[r²SCAN+rVV10] Cl7Cs3Ru (space group P4/mbm): per-atom electron population of the occupied Cs(5p) states = 6.0, Cs 5p-band center vs. VBM (occupied states) = -6.90 eV, per-atom electron population of the occupied Ru(4d) states = 6.2, Ru 4d-band center vs. VBM (occupied states) = -3.43 eV, per-atom electron population of the occupied Cl(3p) states = 5.5, Cl 3p-band center vs. VBM (occupied states) = -2.31 eV
[r²SCAN+rVV10] C9H15NO7S (space group P1): distance to the convex hull = 252 meV/atom, cohesive energy (E_coh) = 4.46 eV per atom, density = 1.68 g/cc